{"compound": "β-Si3N4", "space_group": "P63/m", "system": "neutral Si vacancy, 28-atom cell", "method": "GGA-PBEsol", "remark": "doubtful: the moment doesn't fit the electron count, so bands are partly filled on this k-mesh", "net μ_spin per cell [Bohr magnetons]": 3.691, "largest atomic spin magnetic moment [Bohr magnetons]": 0.350}
{"compound": "AlBNP", "space_group": "R3m, rhombohedral", "system": "neutral N vacancy, 28-atom cell", "method": "optB88-vdW", "net μ_spin per cell [Bohr magnetons]": 1, "largest atomic spin magnetic moment [Bohr magnetons]": 0.216}
{"compound": "LaYO3", "space_group": "P3m1", "system": "Ca substituting for Y, 25% Ca", "method": "optB88-vdW", "remark": "doubtful", "net μ_spin per cell [Bohr magnetons]": 0.000, "largest atomic spin magnetic moment [Bohr magnetons]": 0.000}
{"compound": "GaAl4As3Sb2", "space_group": "Cm, monoclinic", "system": "Sn incorporated on the Sb sublattice (site 1 of 2), 1 in 6", "method": "HSE", "remark": "doubtful", "net μ_spin per cell [Bohr magnetons]": 0.000, "largest atomic spin magnetic moment [Bohr magnetons]": 0.000}